Computed values

Ge(001)-(2×1), bare except at the reaction site, reaction SiH2Cl* → SiH2* + Cl* (decomposition of an adsorbed fragment; the group's Cl moves to a surface Ge atom that is three or more bonds from its site, and its Si atom bonds to a surface Ge atom that is two bonds from its site) at the two atoms of one dimer (Ge-SiH2Cl and Ge-Cl), 2.56 nm² slab cell
functional: r2SCAN+rVV10
remark: not checked against measurements; the reference surface relaxed to a lower form
reaction energy (to the product, at the best site found): 0.02 eV

GaAl₃P₄ [P4̄3m], Znᵢ, alloy with an ordered atomic arrangement
functional: DD-RSH-CAM
distance from the Zn atom to its nearest neighbour, P (charge +2): 2.40 Å

wurtzite-phase ZnO(0001) ALD starting surface with 5.6 bridging hydroxyls (OH) per nm², reaction O-H* + Sn(iPr)(NMe2)3 → O-Sn(iPr)(NMe2)2* + HNMe2 (first ligand exchange), 1.08 nm² slab cell
functional: rev-vdW-DF2//r2SCAN+rVV10
remark: r2SCAN+rVV10 missed its lab check on barriers; the path ends above the lowest product, and the step's own rise may be far lower; the polar slab has an unscreened field
overall barrier (largest rise from any state to a later one, desorption included): 0.59 eV

clean (111) surface of rhodium, surface Rh atom (bonded to 9 Rh, and to Ti and Br of the adsorbate; level with the adsorbate-free surface's top heavy atom; one of 4 alike) beside intact adsorbed TiBr4, surface coverage 1.01 nm⁻²
functional: r2SCAN+rVV10
remark: partly dissociated, with a bond stretched by over 18%
shortest bond length Rh-Rh: 2.64 Å
longest bond length Rh-Rh: 2.74 Å
bond length Rh-Ti (to the adsorbate): 2.18 Å
bond length Rh-Br (to the adsorbate): 3.01 Å